Simulation summary

Chevrel-phase NaMo₆Se₈
functional: r2SCAN
magnetization M: 0.0 Bohr magnetons per atom

cobalt manganite (CoMn₂O₄) (Cm)
functional: r2SCAN+U+rVV10
E_form: -1.8 eV atom⁻¹

K2LiCrCl6 (P-3m1)
functional: r2SCAN with spin-orbit coupling in second variation
orbital magnetic moment of the most magnetic atom (r2SCAN): -0.017 μB

zinc blende ZnSe
functional: r2SCAN+rVV10
E_form: -0.8 eV atom⁻¹
experimental value: formation enthalpy -163 kJ/mol (298 K)

ScMnBe₄ (Cmmm)
functional: r2SCAN
magnetization M: 0.0 Bohr magnetons per atom

SrRh₄SbAs₂ (P4/mmm), treated as non-magnetic
functional: r2SCAN
E_form: -0.7 eV atom⁻¹

CsAu₂As (Fd3̄m)
functional: r2SCAN
magnetization M: 0.0 Bohr magnetons per atom

Ho₃Pt₄Al₄ (Immm)
functional: PBE
E_form: -1.1 eV atom⁻¹

Y₂U₂S₃ (R3̄m)
functional: r2SCAN
theoretical density: 8.85 g/cm³
energy relative to competing phases: 20 meV per atom
cohesive energy of the solid: 5.78 eV atom⁻¹
density of states at the Fermi energy: 0.63 per eV per atom

SrIn2P2 (P63/mmc)
functional: HSEsol
E_form: -0.7 eV atom⁻¹

RbLuW2O8 (Pbcn)
functional: HSE06
E_form: -2.5 eV atom⁻¹

CsGeIO₆ (P312)
functional: PBE
magnetization M: 0.0 Bohr magnetons per atom